Simulation summary

At the r2SCAN + harmonic transition-state theory level, missing O atom near the interface of amorphous Al2O3 with amorphous InGaZnO4 (1.6 Å into the amorphous InGaZnO4 from interface 2, total charge +2, reaction: H in the O vacancy + H on a nearby anion → the vacancy + H2) (remark: one path at one site in one model; an end point may not be fully relaxed; the reactants have a lower arrangement; only H's modes are counted, with one too many at the saddle; no tunnelling; not checked against measurements) shows a ratio of forward rate constants for H and D, kf(H)/kf(D), at 125 °C of 2.4 and a ratio of forward rate constants for H and D, kf(H)/kf(D), at 400 °C of 1.6.
At the r2SCAN + harmonic transition-state theory level, oxygen vacancy (V_O) close to the interface between amorphous SiO2 and amorphous InGaZnO4 (model 2) (6.4 Å into the amorphous InGaZnO4 from interface 2, total charge +1, reaction: H in the O vacancy → the vacancy + H on a nearby anion) (remark: one path at one site in one model; only H's modes are counted; no tunnelling; not checked against measurements) shows a ratio of forward rate constants for H and D, kf(H)/kf(D), at 125 °C of 1.5, a ratio of forward rate constants for H and D, kf(H)/kf(D), at 400 °C of 1.4, a reverse H/D kinetic isotope effect at 125 °C of 4.2 and a reverse H/D kinetic isotope effect at 400 °C of 2.4.
According to r2SCAN + harmonic transition-state theory, a near-interface Si dangling bond with three O back-bonds at SiO2/Si(111) (4.8 Å into the amorphous SiO2 from interface 2, total charge 0, reaction: Si• + H2 → Si-H + H) (remark: one path at one site in one model; only H's modes are counted; no tunnelling; the same calculation in HSE06 missed its lab check) has a ratio of forward rate constants for H and D, kf(H)/kf(D), at 125 °C of 5.1, a ratio of forward rate constants for H and D, kf(H)/kf(D), at 400 °C of 3.0, a reverse H/D kinetic isotope effect at 125 °C of 2.1 and a reverse H/D kinetic isotope effect at 400 °C of 1.8.
According to r2SCAN + harmonic transition-state theory, V_N defect in the interface region of Al2O3 on Al0.25Ga0.75N(0001) (4.0 Å into the Al0.25Ga0.75N from interface 1, the Ga face, (0001), of Al0.25Ga0.75N against Al2O3, total charge +2, reaction: H in the N vacancy → the vacancy + H on a nearby anion) (remark: one path at one site in one model; only H's modes are counted; no tunnelling; not checked against measurements) has a ratio of forward rate constants for H and D, kf(H)/kf(D), at 125 °C of 1.2 and a ratio of forward rate constants for H and D, kf(H)/kf(D), at 400 °C of 1.3.
At the r2SCAN + harmonic transition-state theory level, a Si-centred dangling bond with mixed Si₂O back-bonding near SiO2 on Si-strained Si0.75Ge0.25(001) (0.7 Å into the Si0.75Ge0.25 from interface 2, total charge +1, reaction: among the atoms of Si-H + H on an anion, a step that breaks O-H and forms H-H) (remark: one path at one site in one model; a more direct path may be much lower; the H2 is bound to the site; only H's modes are counted; no tunnelling; the same calculation in HSE06 missed its lab check) shows a ratio of forward rate constants for H and D, kf(H)/kf(D), at 125 °C of 2.4 and a ratio of forward rate constants for H and D, kf(H)/kf(D), at 400 °C of 1.8.
At the r2SCAN + harmonic transition-state theory level, a regular As-As bond near the Al2O3/As-terminated In0.5Ga0.5As(001) interface (1.2 Å into the In0.5Ga0.5As from interface 2, the lower As-terminated (001) face of In0.5Ga0.5As against Al2O3, total charge +1, reaction: among the atoms of As-H-As, a step that breaks As-As and As-H and forms As-As and O-H) (remark: one path at one site in one model; a more direct path may be much lower; more than one step, with one saddle converged; only H's modes are counted; no tunnelling; not checked against measurements) shows a ratio of forward rate constants for H and D, kf(H)/kf(D), at 125 °C of 2.3, a ratio of forward rate constants for H and D, kf(H)/kf(D), at 400 °C of 1.8, a reverse H/D kinetic isotope effect at 125 °C of 5.0 and a reverse H/D kinetic isotope effect at 400 °C of 2.7.
According to r2SCAN + harmonic transition-state theory, V_O defect in the interface region of Al2O3 on GaN(0001) (2.7 Å into the amorphous Al2O3 from interface 1, the Ga face, (0001), of GaN against Al2O3, total charge +1, reaction: H in the O vacancy → the vacancy + H on a nearby anion) (remark: one path at one site in one model; only H's modes are counted; no tunnelling; not checked against measurements) has a ratio of forward rate constants for H and D, kf(H)/kf(D), at 125 °C of 2.3, a ratio of forward rate constants for H and D, kf(H)/kf(D), at 400 °C of 1.7, a reverse H/D kinetic isotope effect at 125 °C of 4.5 and a reverse H/D kinetic isotope effect at 400 °C of 2.6.
At the r2SCAN + harmonic transition-state theory level, a trivalent silicon defect bonded to three oxygen atoms near the interface of SiO2 on the polar faces of 4H-SiC (4.6 Å into the amorphous SiO2 from interface 1, the Si face, (0001), of 4H-SiC against SiO2, total charge 0, reaction: Si-H + HF → Si-F + H2) (remark: one path at one site in one model; only H's modes are counted; no tunnelling; not checked against measurements) shows a ratio of forward rate constants for H and D, kf(H)/kf(D), at 125 °C of 3.5, a ratio of forward rate constants for H and D, kf(H)/kf(D), at 400 °C of 2.3, a reverse H/D kinetic isotope effect at 125 °C of 1.4 and a reverse H/D kinetic isotope effect at 400 °C of 1.7.
At the r2SCAN + harmonic transition-state theory level, an O monovacancy close to the am-Al2O3/beta-Ga2O3(-201) heterointerface (3.3 Å into the β-Ga2O3 from interface 1, total charge +1, reaction: H in the O vacancy → the vacancy + H on a nearby anion) (remark: one path at one site in one model; only H's modes are counted; no tunnelling; not checked against measurements) shows a ratio of forward rate constants for H and D, kf(H)/kf(D), at 125 °C of 1.7 and a ratio of forward rate constants for H and D, kf(H)/kf(D), at 400 °C of 1.5.
At the r2SCAN + harmonic transition-state theory level, a Si dangling bond (backed by two Si and one O) near the interface of HfO2 on Si(001) (0.6 Å into the Si from interface 2, the lower (001) face of Si against HfO2, total charge +1, reaction: Si-H + H in a bond of the channel → bare Si + H2) (remark: one path at one site in one model; only H's modes are counted; no tunnelling; the same calculation in HSE06 missed its lab check) shows a ratio of forward rate constants for H and D, kf(H)/kf(D), at 125 °C of 2.3, a ratio of forward rate constants for H and D, kf(H)/kf(D), at 400 °C of 1.8, a reverse H/D kinetic isotope effect at 125 °C of 2.3 and a reverse H/D kinetic isotope effect at 400 °C of 2.0.
At the r2SCAN + harmonic transition-state theory level, Si dangling bond back-bonded to two Si and one O near the Al2O3/Si(001) interface (0.6 Å into the Si from interface 1, the upper (001) face of Si against Al2O3, total charge 0, reaction: Si• + H2 → Si-H + H) (remark: one path at one site in one model; the released atom ends up bonded, not free; may include a change elsewhere in the stack; only H's modes are counted; no tunnelling; the same calculation in HSE06 missed its lab check) shows a ratio of forward rate constants for H and D, kf(H)/kf(D), at 125 °C of 4.5 and a ratio of forward rate constants for H and D, kf(H)/kf(D), at 400 °C of 2.8.
According to r2SCAN + harmonic transition-state theory, a Si dangling bond (backed by three Si, a model of the Pb1 centre) near the interface of Si4O5N2 on Si(001) (1.0 Å into the Si from interface 2, total charge 0, reaction: Si-H + H2O → Si-OH + H2) (remark: one path at one site in one model; the bonds that change differ from those named; only H's modes are counted; no tunnelling; not checked against measurements) has a ratio of forward rate constants for H and D, kf(H)/kf(D), at 125 °C of 4.2 and a ratio of forward rate constants for H and D, kf(H)/kf(D), at 400 °C of 2.5.